Crystal, Space group, System, Theory, Remark, Relaxation volume in charge state -4 with the Fermi level at the valence band maximum [Å³], Ω_rel for q = -4 with E_F at the conduction-band minimum [Å³], "Sensitivity of the defect formation energy to biaxial tensile strain in the (001) plane, charge state -4, electron chemical potential at the VBM [meV/%]", "dE_f/dε for uniaxial stress ∥ [100] (ε > 0 in tension, q = -4, E_F = E_VBM, min. over orientations) [meV/%]", "Maximum strain derivative of the defect formation energy over orientations, uniaxial tension along [100], charge state -4, Fermi level at the VBM [meV/%]"
HfSiO4, I41/amd, "F on O's site next to P on Si's site, in its lowest form at each charge", DD-r2SCAN, not checked against measurements, 16.5, 1.0, -225, -144, -69